Simulation summary

Task: estimate the r2SCAN result for NiPtSi₂ in P2₁/m, monoclinic.
Answer: states at the Fermi level per eV per atom of its element (Ni 3d) 0.50, states at the Fermi level per eV per atom of its element (Pt 5d) 0.16 and states at the Fermi level per eV per atom of its element (Si 3p) 0.23

Task: estimate the r2SCAN result for TlTaSi3O9 in P-6c2.
Answer: energy above hull 0.0 meV/atom, cohesive energy 6.40 eV/atom, density 5.11 g/cm³ and formation energy with spin-orbit coupling -2.837 eV/atom

Task: estimate the r2SCAN+rVV10 result for Cs₂KAuO₂ in P4₂/mnm, tetragonal.
Answer: mean Bader charge (Cs) 0.76 e, mean Bader charge (K) 0.83 e, mean Bader charge (Au) 0.09 e and mean Bader charge (O) -1.23 e

Task: estimate the r2SCAN result for La5Ge3S in P63/mcm.
Answer: log moment slope with log volume 0.56 and hydrostatic bulk modulus 59.4 GPa

Task: estimate the r2SCAN result for CaLa3Ni14 in R3m.
Answer: magnetisation 0.15 T and spin polarisation at Fermi level -43 %

Task: estimate the r2SCAN+rVV10 result for SrBi₂Se₄ in R3̄m, rhombohedral.
Answer: bulk over shear modulus 1.67, longitudinal sound speed 3.13 km/s, transverse sound speed 1.81 km/s, mean sound speed 2.01 km/s, Debye temperature 194 K and minimum lattice thermal conductivity 0.39 W/(m K)

Q: What does r2SCAN give for PrNi₂Bi₂ in P4/nmm, tetragonal?
A: The mean Bader charge (Pr) is 1.53 e, the mean Bader charge (Ni) is -0.41 e and the mean Bader charge (Bi) is -0.36 e.

Task: estimate the r2SCAN result for Sc₆GeSe₂S₃ in C2/m, monoclinic.
Answer: wavelength (dip in reflectance) 680 nm and reflectance (dip in reflectance) 25 %

Q: What does r2SCAN give for Tb2RuB6 in Pbam?
A: The absorption of a small sphere in water (400 to 700 nm) is 11 μm²/μm³ and the absorption of a small sphere in water (700 to 1350 nm) is 3.1 μm²/μm³.

Task: estimate the r2SCAN result for CdSnGeAsP in P1, triclinic.
Answer: elastic constant (C24) 2.1 GPa, elastic constant (C25) 0.6 GPa, elastic constant (C26) 2.8 GPa, elastic constant (C34) 3.4 GPa, elastic constant (C35) -1.2 GPa and elastic constant (C36) -1.2 GPa

Task: estimate the r2SCAN+rVV10 result for MnMo₂Se₄S₂ in Cc, monoclinic.
Answer: magnetic moment 0.00 μB/atom

Task: estimate the r2SCAN result for RuZn8 in I4/mmm.
Answer: formation energy -0.03 eV/atom

Task: estimate the r2SCAN result for Ru₂Zn₆Ga in C2/m, monoclinic.
Answer: electrons per atom (filled shells, Ga 4p) 2.7 and band centre from the Fermi level (filled shells, Ga 4p) -4.47 eV

Task: estimate the r2SCAN result for LuCo₅P₃ in Pnma, orthorhombic.
Answer: mean Bader charge (Lu) 1.70 e, mean Bader charge (Co) 0.09 e and mean Bader charge (P) -0.71 e

Task: estimate the r2SCAN result for Sc₃Cu₄Zn₂ in C2/m, monoclinic.
Answer: field gradient Vzz (Zn) 5.94 ×10²¹ V/m², field gradient's asymmetry (Zn) 0.10, quadrupole coupling size (Zn) 17.5 MHz and highest NQR line (Zn) 5.25 MHz

Q: What does r2SCAN+U+rVV10 give for TlCoInCl6 in C2?
A: The hole mass (at 13° from the normal to the ab plane) is 0.81 m_e, the hole mass (at 13° from a) is 1.7 m_e and the hole mass (along b) is 1.8 m_e.

Q: What does HSE06 give for Li₂YSbS₄ in Imma, orthorhombic?
A: The theoretical band gap is 2.15 eV.

Q: What does r2SCAN give for MgZrIn₆ in P4/mmm, tetragonal?
A: The quadrupole coupling size (Zr) is 1.46 MHz and the highest NQR line (Zr) is 0.437 MHz.

Q: What does r2SCAN+rVV10 shifted to the HSE06 gap give for RbCaCdCl₅ in C2/c, monoclinic?
A: The onset of direct absorption at 1 per μm is 5.58 eV, the theoretical onset above band gap is 0.05 eV, the onset of direct absorption at 10 per μm is 6.09 eV, the direct absorption at 589 nm is 0.00 per μm and the efficiency of an ideal solar cell 0.5 μm thick by direct absorption is 0.0 %.

Q: What does r2SCAN+rVV10 give for Rb₂Ce₂S₅ in Cmce, orthorhombic?
A: The hole mass (along c) is 1.1 m_e and the hole mass (along b) is 1.2 m_e.

Q: What does r2SCAN give for monoclinic silver carbonate?
A: The mean Bader charge (Ag) is 0.67 e, the mean Bader charge (C) is 2.35 e and the mean Bader charge (O) is -1.23 e.

Q: What does r2SCAN+rVV10 give for PbGaO₂Cl in P2₁/m, monoclinic?
A: The formation energy is -1.67 eV/atom.

Q: What does r2SCAN give for Ca₂Mg in I4/mmm, tetragonal?
A: The field gradient Vzz (Ca) is -0.11 ×10²¹ V/m², the field gradient's asymmetry (Ca) is 0.00, the quadrupole coupling size (Ca) is 0.111 MHz, the highest NQR line (Ca) is 0.024 MHz, the field gradient Vzz (Mg) is 0.09 ×10²¹ V/m² and the field gradient's asymmetry (Mg) is 0.00.

Task: estimate the r2SCAN result for Y₂VRu₃ in Cmmm, orthorhombic.
Answer: formation energy -0.24 eV/atom

Q: What does r2SCAN give for Cu₂PdGeSe₄ in I4̄2m, tetragonal?
A: The theoretical band gap is 0.00 eV.

Task: estimate the r2SCAN+rVV10 result for Tl3Ca2PaS6 in C2/m.
Answer: theoretical least direct gap with spin-orbit coupling 1.63 eV

Q: What does r2SCAN give for Tl2Rh2PuO6 in C2/m?
A: The sizes of spin moments (with spin-orbit coupling, Pu) is 3.41 μB.

Q: What does r2SCAN+rVV10 give for Ba₃Zn₂As₂P₂ in C2/m, monoclinic?
A: The quadrupole coupling size (As) is 205 MHz, the highest NQR line (As) is 109 MHz, the field gradient Vzz (P) is 2.90 ×10²¹ V/m² and the field gradient's asymmetry (P) is 0.31.

Q: What does r2SCAN give for LaRhPdSn in P6̄m2, hexagonal?
A: The field gradient Vzz (Rh) is 5.14 ×10²¹ V/m², the field gradient's asymmetry (Rh) is 0.00, the field gradient Vzz (Pd) is 4.47 ×10²¹ V/m², the field gradient's asymmetry (Pd) is 0.00, the quadrupole coupling size (Pd) is 71.4 MHz and the highest NQR line (Pd) is 21.4 MHz.

Q: What does r2SCAN give for Mn₂Pt₃Cu in Pmmm, orthorhombic?
A: The mean Bader basin volume (Mn) is 10.0 Å³, the mean Bader basin volume (Pt) is 18.4 Å³ and the mean Bader basin volume (Cu) is 10.6 Å³.

Task: estimate the r2SCAN+rVV10 shifted to the HSE06 gap result for YInSe₃ in R3m, rhombohedral.
Answer: theoretical onset above band gap 0.21 eV, onset of direct absorption at 10 per μm 2.99 eV, direct absorption at 589 nm 3.0 per μm and efficiency of an ideal solar cell 0.5 μm thick by direct absorption 26.0 %

Q: What does r2SCAN+rVV10 give for GeIr₂Se₅ in P2/m, monoclinic?
A: The electron mass within layers is 0.70 m_e, the electron density of states mass is 1.3 m_e, the effective density of conduction states at 300 K is 3.9e+19 per cm³, the distance to the next conduction band is 0.37 eV, the hole mass is 1.6 m_e and the hole mass within layers is 1.3 m_e.